compound & symmetry & method & result \\
\hline
tetragonal Ti₃PdIn₂ & P4/mmm & r2SCAN & density 7.36 g/cm³ \\
tetragonal Y₅Rh₂Au & I4/mcm & r2SCAN & 11 component of the elastic stiffness tensor in Voigt notation 97.9 GPa; 12 component of the elastic stiffness tensor in Voigt notation 69.2 GPa; 13 component of the elastic stiffness tensor in Voigt notation 62.1 GPa; 33 component of the elastic stiffness tensor in Voigt notation 83.8 GPa; 44 component of the elastic stiffness tensor in Voigt notation 19.9 GPa; 66 component of the elastic stiffness tensor in Voigt notation 24.9 GPa \\
tetragonal Pd₅Cu₄Ag & P4/mmm & r2SCAN & E_f -0.11 eV atom⁻¹ \\
monoclinic PdCu₂Au₂Zn₂ & C2/m & r2SCAN & reflectance at 450 nm 51 %; reflectance at 550 nm 64 %; reflectance at 633 nm 75 %; reflectance at 650 nm 77 % \\
hexagonal LaIr₃B₂ & P6/mmm & r2SCAN & Fermi-level density of states 0.31 per eV per atom \\
Sr2CaBi2 & Ibam & r²SCAN+rVV10 & hole effective mass along [010] 0.40 m_0; hole effective mass along c 0.47 m_0; hole effective mass along a 6.3 m_0 \\
monoclinic Sr₂AgBi₂ & C2/m & r²SCAN+rVV10 & shear modulus 18.8 GPa; tensile modulus 48.6 GPa; Poisson's ratio 0.29; density 7.28 g/cm³; inverse volume compressibility 38.4 GPa; universal anisotropy index (5G_V/GR + KV/KR − 6) 0.19 \\
trigonal AuSb₂ & P3̄m1 & r²SCAN+rVV10 & DOS at the Fermi level (SOC included) 0.47 per eV per atom \\